Calculated properties

- cubic Zn3MgSe4 (P-43m), sodium interstitial, alloy with an ordered atomic arrangement: HSE06 (remark: a lower state may be missing; this method missed its lab check) upper limit of the stable charge-state range 1 e, lowest stable defect charge state 0.00 e
- ferroelectric orthorhombic hafnium(IV) oxide, defect pair of a fluorine dopant on an oxygen site and an aluminum dopant on a hafnium site, charge +1, spin 1/2, on the O site with 3 Hf at a mean 2.10 Å, about C1 symmetry, nucleus: F with 2 Hf at 2.10 to 2.24 Å and 1 Al at 2.32 Å, part of the defect, 2.92 Å from the atom with the most spin: r2SCAN on HSE06 geometries (remark: a lower, rearranged state exists; the electron may be partly the host's own; in a test radical the isotropic part was over 25% off the all-electron value) ¹⁹F isotropic hyperfine interaction A_iso -8.56 MHz, ¹⁹F dipolar hyperfine coupling T (A∥ = A_iso + 2T) 1.60 MHz
- hydroxylated (101) surface of α-cristobalite SiO2, 4.9 OH nm⁻², all single silanols, reaction O-InMe2* → O-In(CH2)* + CH4 (hydrogen transfer between ligands; following O-H* + InMe3 → O-InMe2* + CH4; the grafted In is bonded to one O and one OH of the surface), surface cell area 1.63 nm²: rev-vdW-DF2//r2SCAN+rVV10 (remark: not checked against measurements) E_rxn to the isolated products, best site sampled 2.35 eV
- dimer-reconstructed diamond(100)-(2×1) capped with one H per dimer atom, etch step (*C)2(*CH)CH + HCl(g) → (*C)2CHCl + *CH2 (HCl breaking the C-C dimer bond), 1.01 nm² supercell: HSE06-D3(BJ)//r2SCAN+rVV10 (remark: r2SCAN+rVV10 missed its lab check on barriers; a higher saddle may lie on the way; the saddle covers only a later part of the step; the saddle covers only part of the step) reverse activation energy 0.58 eV
- O-covered Ir(111) (0.25 ML, fcc sites, 2×2), C atom (in C3CoNO4; bonded to O and Co) of reacted Co(CO)3(NO) (split into C2CoNO3 (on Ir) and CO (on Ir and O)), coverage 0.98 × 10¹⁴ cm⁻²: PBEsol ΔSCF on r2SCAN+rVV10 geometries (remark: not checked against measurements; other products may be lower) C 1s CLS with the bare substrate's work function added, vs. gaseous Co(CO)3(NO) (C site bonded to O and Co) -2.03 eV
- clean Ni(111), ordered monolayer of the thiol C11H24OS (R-SH → RS* + ½ H2, R = 11-hydroxyundecyl): BEEF-vdW on rev-vdW-DF2 geometries (remark: this kind of calculation missed its lab check) coverage Γ of lowest E per molecule (tested at 3.85, 4.81 and 5.5) 5.50 molecules/nm²
- Cu substituting for one Ru atom in the first layer of the Ru(10-11) surface: BEEF-vdW on rescaled rev-vdW-DF2 geometries (remark: the same calculation in rev-vdW-DF2 missed its lab check on pure metals) formation energy of substitutional Cu on the Ru site (referenced to the elemental solids) -0.17 eV, segregation energy E_seg with respect to the same type of site at a depth of 4.4 Å (negative if this site is favoured) -1.02 eV
- reaction Ti(CH3C(CH3)O)* → Ti* + CH3C(CH3)O* on Si/Ti-terminated C54-TiSi2(131) (axes a < b < c): harmonic transition-state theory on RPBE//rev-vdW-DF2 log10(kf/s⁻¹) at 200 °C -3.8, log10(kf/s⁻¹) at 300 °C -0.9, log10(kf/s⁻¹) at 400 °C 1.1, log10 kb (s⁻¹ per site, unit coverages) at 300 °C 8.2
- reaction CHC* → C2* + H* on Ru/Si-terminated CsCl-type RuSi(110) precovered with 14.4 Si per nm², 0.97 nm² surface supercell: harmonic transition-state theory on rev-vdW-DF2 (remark: this method missed its lab check on clean surfaces' barriers; the surface itself rearranges; the barrier may be too high, as the path starts above the reactants' lowest state) log10 kb (s⁻¹ per site, unit coverages) at 300 °C 2.4
- shorted Hf0.5Zr0.5O2-based FeCAP (Pca21 phase, (111) orientation) with Pt(111) electrodes, 6 cation planes thick, ordered alloy, fcc Pt strained to fit the film, abrupt single-domain model, polarization counted from cubic fluorite, with 1 O removed for each outermost cation at its top interface, polarized toward the top interface: PBEsol on r2SCAN+rVV10 geometries (remark: the same calculation in HSE06 missed its lab check; an electrode reconstructed; the film became polar in the plane at an interface) conduction-band offset from the electrode Fermi level (P away from the interface) 1.90 eV, n-type Schottky barrier with polarisation pointing towards the interface 1.03 eV, hole SBH at the interface on the tail side of the polarization vector 2.08 eV, p-type SBH (polarization into the interface) 2.95 eV
- sapphire (aluminum(III) oxide), defect pair of a hafnium dopant on an aluminum site and a calcium dopant on an aluminum site, charge -1, spin 1/2, about C3 symmetry, nucleus: Hf with 6 O at 2.06 to 2.13 Å, part of the defect and with the most spin: HSE06 Voronoi spin population of the atom 0.612 electrons, s-orbital spin population in the atom's PAW sphere 0.006 electrons, integrated p spin density inside the atomic PAW sphere 0.004 electrons, d-projected spin magnetization within the atom's PAW sphere 0.564 electrons
- clean Si-Co-Si trilayer-terminated CoSi2(111), B atom (bonded to 3 H, and to Si and Co of the surface) of intact adsorbed BH3, coverage 0.91 × 10¹⁴ cm⁻²: r2SCAN ΔSCF on r2SCAN+rVV10 geometries (remark: not checked against measurements) B 1s BE shift from B with 3 bonded H neighbors in BH3 vapor (WF of the adsorbate-free surface added) -5.39 eV, B 1s binding-energy shift excluding final-state relaxation, with the pre-adsorption surface work function added (reference: B bonded to 3 H in gas-phase BH3) -0.46 eV, final-state (FS) term of the B 1s CLS (ref. B bound to 3 H in BH3 gas, adsorbate-free surface WF added) -4.93 eV
- splitting of the Si–Si linkage in Si(SiH3)3-SiH3 (a molecular model of silicon) by the combined action of HF and H3O⁺ in water, direct mechanism with no adduct intermediate, 3 additional explicit waters, preformed etchant complex at 1 mol/L: ωB97M-V/C-PCM//B3LYP-D4 (remark: this method missed its lab check) ΔG of the reactant complex vs. separated reactants (25 °C) 38.3 kJ mol⁻¹, free-energy barrier from the separated reactants for Si–F bond formation and Si–Si bond cleavage with 3 hydrogen transfers at 25 °C 193.1 kJ mol⁻¹, free energy of the product complex with respect to the isolated reactants at 25 °C -25.3 kJ mol⁻¹
- hafnium zirconate (Pc), tungsten dopant on a hafnium site, polar orthorhombic phase, Hf and Zr in alternate (001) planes, charge -2, spin 1, about C1 symmetry, nucleus: O with 2 Zr at 1.99 to 2.10 Å and 1 W at 2.07 Å, 2.07 Å from the atom with the most spin: DD-PBE0 on HSE06 geometries (remark: this charge is never the stable one; the sign means little, as η is near 1) ¹⁷O quadrupole coupling constant -1.92 MHz
- amorphous form of InGaZnO4, O atom (bonded to 2 In, 1 Ga and 1 Zn; 3.37 Å from the defect) at interstitial H (charge +1; as a hydroxyl; nearest metals Ga at 2.3 Å, In at 2.5 Å, Zn at 2.5 Å, In at 2.8 Å and In at 3.4 Å): r²SCAN (remark: not checked against measurements; a learned potential made the glass; includes a lasting rearrangement of the glass; without the cell's charged background, about 0.2 eV higher per unit of positive charge; with the core hole its sign may differ) O 1s BE shift (initial state only) vs. mean O BE of the defect-free film 0.14 eV, defect-induced initial-state shift in the O 1s binding energy of the same atom -0.03 eV
- amorphous oxide with a metal composition of In:Ga:Zn = 1:3:2, O atom (bonded to 1 In, 2 Ga and 1 Zn; 3.66 Å from the defect) at interstitial H (charge -1; as H on metal; nearest metals Zn at 1.8 Å, In at 2.0 Å, Zn at 2.6 Å, Ga at 2.8 Å and Ga at 2.9 Å): r²SCAN (remark: not checked against measurements; a learned potential made the glass; usually not the lowest form at this charge; without the cell's charged background, about 0.2 eV higher per unit of positive charge; with the core hole its sign may differ) O 1s BE shift (initial state only) vs. mean O BE of the defect-free film 0.19 eV, defect-induced initial-state shift in the O 1s binding energy of the same atom -0.10 eV